First-principles data

Within r²SCAN ΔSCF on r²SCAN+rVV10 geometries, a surface Ga atom (bonded to 3 O, and to Cl of the adsorbate; 1.1 Å below the adsorbate-free surface's top heavy atom) beside reacted SiH2Cl2 (split into ClH2Si (on O) and Cl (on Ga)) on amorphous InGaZnO4 with 6.9 OH per nm² (coverage 0.86 per nm²) (remark: its lab check passed, but had no case like this; one small patch, and a learned potential made the glass; the surface is metastable, as it has a lower form; other products may be lower) is found to have a Ga 2p3/2 core-level shift with respect to the substrate line of 0.70 eV, a Ga 2p3/2 BE shift from the substrate line (initial-state part only) of 0.37 eV and a Ga 2p3/2 final-state shift vs. the substrate line of 0.33 eV.
Within rev-vdW-DF2, single Zr adatom on a free-standing pristine 1H-TaS₂ monolayer (adsorption configuration, supercell of 48 atoms excluding the adatom) is found to have a work function on the side with the atom of 4.99 eV.
Within r²SCAN on HSE06 geometries, Ti replacing Hf adjacent to an O vacancy defect in baddeleyite-type hafnia (charge +1, spin 1/2, on the O site with 3 Hf at a mean 2.08 Å, about C1 symmetry, nucleus: O with 1 Ti at 2.12 Å and 3 Hf at 2.13 to 2.21 Å, 2.12 Å from the atom with the most spin) is found to have a C_Q(¹⁷O) of 0.41 MHz and a N↑ − N↓ in the atom's Voronoi cell of 0.016 electrons.
Within scalar-relativistic Hartree-Fock, an isolated neutral Kr–Lu atom pair (lowest-lying state found, central collision (b = 0), energy in the centre-of-mass frame) (remark: not checked against measurements) is found to have a minimum approach distance at an energy of 1 eV of 2.713 angstrom, a minimum approach distance at an energy of 3 eV of 2.255 angstrom, a minimum approach distance at an energy of 10 eV of 1.870 angstrom, a minimum approach distance at an energy of 30 eV of 1.542 angstrom, a minimum approach distance at an energy of 100 eV of 1.198 angstrom and a minimum approach distance at an energy of 300 eV of 0.926 angstrom.
the gas-phase reaction e + CCl₂Br → CClBr + Cl⁺ + 2e was studied in PBE0-D3(BJ)//ωB97X-D3(BJ) (remark: not checked against measurements), where its thermochemical reaction threshold ΔE(0 K) equals 16.11 eV.
Within ωB97M-V//ωB97X-D3(BJ), the gas-phase reaction e + ZnCl(NC₄H₈) → ZnCl + NC₄H₈⁺ + 2e with rearrangement of the cation (ligand: pyrrolidino) (remark: not checked against measurements) is found to have a thermochemical reaction threshold ΔE(0 K) of 7.98 eV.
dissociative electron attachment to gas-phase MoH₂Cl₄ yielding Cl⁻ and MoH₂Cl₃ was studied in CCSD(T)//ωB97X-D3(BJ) (remark: not checked against measurements; some of this molecule's thresholds have a large triples correction; the neutral has a lower form), where its thermochemical reaction threshold ΔE(0 K) equals -1.59 eV.
The reaction Sn-O-H* + Hf(NMe2)4 → Sn-O-Hf(NMe2)3* + HNMe2 (next cycle's ligand exchange; following O-H* + SnCl4 → O-SnCl3* + HCl and then O-SnCl3* + H2O → O-SnCl2(OH)* + HCl and then O-SnCl2(OH)* + H2O → O-SnCl(OH)2* + HCl and then O-SnCl(OH)2* + H2O → O-Sn(OH)3* + HCl; the grafted Sn is bonded to one O and one OH of the surface) on α-cristobalite SiO₂(101) surface with a single-silanol density of 4.9 nm⁻² (periodic surface cell, 1.63 nm²) was studied in RPBE//r²SCAN+rVV10 (remark: not checked against measurements; other bonds change too), where its reaction energy from separated reactants to separated products equals -0.48 eV, its pre-desorption reaction energy, from separated reactants to adsorbed products equals -0.96 eV and its energy of desorption of the gaseous product equals 0.48 eV.
Within PBEsol on rescaled r²SCAN geometries, a freestanding 1.3 nm (100) film of titanium monosilicide [No. 62] (16-atomic-layer slab, Ti-terminated on both sides, unrelaxed spacing of 0.86 Å to the subsurface Si layer) (remark: this method missed its lab check on elements' work functions) is found to have a work function of 3.00 eV.
The reaction Ni* + BCl3(g) → [1 B in Ni's place, with 1 Cl adsorbed]* + NiCl2(g) at a top Ni atom (originally bonded to 5 O) on clean NiO(100) slab (1.38 nm^2 surface supercell) was studied in RPBE//r²SCAN+rVV10 (remark: not checked against measurements), where its energy change of the conversion reaction equals -0.34 eV.
a single Pt dopant replacing a host atom 1.2 Å under the Rh(110) surface was studied in RPBE on rescaled rev-vdW-DF2 geometries (remark: the same calculation in rev-vdW-DF2 missed its lab check on pure metals), where its formation energy of substitutional Pt on the Rh site (referenced to the elemental solids) equals -0.17 eV and its energy of the impurity at this site relative to the same kind of site 5.2 Å deep (negative means more stable here) equals -0.12 eV.
An O atom (neighbours Ga at 1.89 Å (which has 4 O), Zn at 2.03 Å (4 O), Ga at 2.15 Å (5 O), In at 2.17 Å (5 O)) in amorphous In-Ga-Zn-O (In:Ga:Zn = 1:1:4) (non-defective cell, melt-quench realization 3) was studied in r²SCAN ΔSCF (remark: not checked against measurements; a learned potential made the glass), where its O 1s binding energy relative to the average for oxygen in the defect-free film equals 0.18 eV.
Ge on Si's site next to a vacancy of Si in diamond cubic Si [Fd-3m] (in its lowest form at each charge) was studied in HSE06 hybrid DFT (remark: it may have changed its form; a charge isn't stable at this strain), where its change in defect formation energy at -2% biaxial strain in the (001) plane, most favorable orientation, charge state +1, Fermi level at the VBM equals -393 meV.
Within DFT (PBEsol), randomly distributed Si vacancies in vanadium disilicide [No. 180] (c = 3.2/100 per lattice site, or 5% relative to Si sites only) is found to have a r.m.s. atomic displacement √⟨u²⟩ relative to the lattice sites of 0.06 angstrom and a largest principal strain against the perfect crystal at equal volume (in any cell, uncertain by up to 2 points) of 0.3 %.
An O atom (bonded to 1 In and 2 Ga; 3.31 Å from the defect) at an O vacancy holding two H (charge 0; as two H on metals; the missing O was bonded to 3 In; nearest metals In at 1.9 Å, In at 2.2 Å, In at 2.3 Å, Zn at 2.9 Å and Zn at 3.2 Å) in amorphous In-Ga-Zn oxide (In:Ga:Zn = 4:2:3) was studied in LAK on r²SCAN geometries (remark: such values missed their lab check; a learned potential made the glass), where its NQCC C_Q for ¹⁷O equals 5.04 MHz.
the gas-phase abstraction CuI + H → Cu + HI was studied in transition-state theory with Eckart tunneling on CCSD(T)//ωB97X-D3(BJ) (remark: not checked against measurements; in ωB97M-V at 300 °C it's limited by collisions, so only an upper bound; overstated, as the saddle lies below the reactants; the pair may be trapped as a complex; its basis overbinds saddles with such heavy atoms, so the barrier is probably too low), where its log10(k_∞/cm³ molecule⁻¹ s⁻¹) at 100 °C equals -8.7, its log10(k_∞/cm³ molecule⁻¹ s⁻¹) at 200 °C equals -8.6, its log10(k_∞/cm³ molecule⁻¹ s⁻¹) at 300 °C equals -8.6 and its log10(k_∞/cm³ molecule⁻¹ s⁻¹) at 400 °C equals -8.6.